Calculated properties

Y5Ge4 in Cmce, No. 64 was studied in DFT-r2SCAN, where its electrons per atom (filled shells, Y 4d) equals 2.0, its band centre from the Fermi level (filled shells, Y 4d) equals -2.05 eV, its electrons per atom (filled shells, Ge 4s) equals 1.4, its band centre from the Fermi level (filled shells, Ge 4s) equals -8.10 eV, its electrons per atom (filled shells, Ge 4p) equals 3.2 and its band centre from the Fermi level (filled shells, Ge 4p) equals -1.92 eV.
ordered LuOI0.5Cl0.5 in C2/m, No. 12 was studied in r2SCAN+rVV10, where its mean Bader basin volume (Lu) equals 12.9 Å³, its mean Bader basin volume (O) equals 13.0 Å³, its mean Bader basin volume (I) equals 46.1 Å³ and its mean Bader basin volume (Cl) equals 34.7 Å³.
Within DFT-r2SCAN, Ti3VRh12 in P4/mmm is found to have a plasma frequency of 5.54 eV, a rms Fermi velocity of 4.92 ×10⁵ m/s, a resistivity times mean free path of 8.47 ×10⁻¹⁶ Ω m², a lowest plasma frequency of 5.11 eV, a highest plasma frequency of 5.75 eV and a resistivity times mean free path along best axis of 7.89 ×10⁻¹⁶ Ω m².
Ti2AgAl in P4/mmm, No. 123 was studied in DFT-r2SCAN, where its field gradient Vzz (Ti) equals -1.06 ×10²¹ V/m², its field gradient's asymmetry (Ti) equals 0.58, its quadrupole coupling size (Ti) equals 6.35 MHz, its highest NQR line (Ti) equals 1.31 MHz, its field gradient Vzz (Ag) equals -9.95 ×10²¹ V/m² and its field gradient's asymmetry (Ag) equals 0.00.
LaMnInS3 in Pnma, No. 62 was studied in DFT-HSE06, where its theoretical band gap equals 2.09 eV.
Within r2SCAN + spin-orbit coupling, Sr(H2S)(SH)2 in Pmc2_1, No. 26 is found to have a r2SCAN gap with the coupling of 4.20 eV.
BaIn3Al in I4mm, No. 107 was studied in DFT-r2SCAN, where its nearest neighbours (In–Al) equals 2.72 Å and its nearest neighbours (Ba–In) equals 3.71 Å.
Within r2SCAN shifted to the HSE06 gap, Pb2NpO5 in Immm, No. 71 is found to have a refractive index at 589 nm (along a) of 2.39, a refractive index at 589 nm (along b) of 2.38 and a refractive index at 589 nm (along c) of 2.53.
Within DFT-r2SCAN, CsNdNb2O7 in P4/mmm is found to have an electrons per atom (filled shells, O 2p) of 4.9 and a band centre from the valence band top (filled shells, O 2p) of -2.52 eV.
ScPdAuIn in F-43m, No. 216 was studied in DFT-r2SCAN, where its states at the Fermi level equals 0.48 per eV per atom.
Within DFT-r2SCAN, CuZnO(AsO4) in Pnnm, No. 58 is found to have a shear modulus of 33.8 GPa, a Young's modulus of 88.1 GPa, a Poisson ratio of 0.30, a density of 4.43 g/cm³, a hydrostatic bulk modulus of 71.4 GPa and a universal anisotropy index of 0.65.
Within DFT-HSE06, ordered Cs0.25Na0.5Li0.25Cl in Cmcm, No. 63 is found to have a theoretical band gap of 6.53 eV.
Within DFT-r2SCAN, AuRu(PO4)2 in P-1, No. 2 is found to have an elastic constant (C11) of 133 GPa, an elastic constant (C12) of 59.6 GPa, an elastic constant (C13) of 49.2 GPa, an elastic constant (C22) of 166 GPa, an elastic constant (C23) of 59.9 GPa and an elastic constant (C33) of 101 GPa.
PbSe3 in P2_1/m, No. 11 was studied in r2SCAN+rVV10 shifted to the HSE06 gap, where its refractive index at long wavelengths equals 4.18, its electronic permittivity equals 17.5, its refractive index at 589 nm equals 4.01, its birefringence at long wavelengths equals 0.528, its birefringence at 589 nm equals 1.077 and its onset of direct absorption at 1 per μm equals 0.61 eV.
Within r2SCAN+U+rVV10, Be2MnBr6 in Ibam, No. 72 is found to have an electrons per atom (filled shells, Mn 3d) of 5.2, a band centre from the valence band top (filled shells, Mn 3d) of -2.90 eV, an electrons per atom (filled shells, Br 4p) of 5.3 and a band centre from the valence band top (filled shells, Br 4p) of -1.77 eV.
Within r2SCAN+rVV10, Ac4NiRhBr2 in P2/m, No. 10 is found to have a wavelength (dip in reflectance) of 550 nm and a reflectance (dip in reflectance) of 30 %.
MgBe2Br6 in C2/c, No. 15 was studied in DFT-r2SCAN, where its r2SCAN gap without the coupling equals 5.23 eV.
Within DFT-r2SCAN, Ba8SrB6N12 in Pm-3m, No. 221 is found to have a bulk modulus of 68 GPa.
Within DFT-r2SCAN, MnNiZnGa in F-43m is found to have a plasma frequency of 6.37 eV, a rms Fermi velocity of 7.20 ×10⁵ m/s, a resistivity times mean free path of 10.4 ×10⁻¹⁶ Ω m² and a spin polarisation of current of 74 %.
C6H6CdN8O4 in C2/c was studied in r2SCAN+rVV10, where its theoretical least direct gap equals 4.44 eV.
Within DFT-r2SCAN, ScNi2P2 in P4/nmm, No. 129 is found to have a plasma frequency of 3.86 eV, a rms Fermi velocity of 4.78 ×10⁵ m/s, a resistivity times mean free path of 16.5 ×10⁻¹⁶ Ω m², a lowest plasma frequency of 3.15 eV, a highest plasma frequency of 4.17 eV and a resistivity times mean free path along best axis of 13.8 ×10⁻¹⁶ Ω m².
Within DFT-r2SCAN, Nb2Pt3 in Immm, No. 71 is found to have an elastic constant (C11) of 455 GPa, an elastic constant (C12) of 189 GPa, an elastic constant (C13) of 108 GPa, an elastic constant (C22) of 405 GPa, an elastic constant (C23) of 210 GPa and an elastic constant (C33) of 404 GPa.
Within DFT-r2SCAN, CaCo2Ga3 in Cmcm is found to have a log moment slope with log volume of 1.09 and a hydrostatic bulk modulus of 91.5 GPa.
Within DFT-r2SCAN, Mg4Pd3Pt2 in P-3m1 is found to have a width of hyperbolic range of 0.00 eV and a mean interband ε2 from 800 to 2500 nm of 39.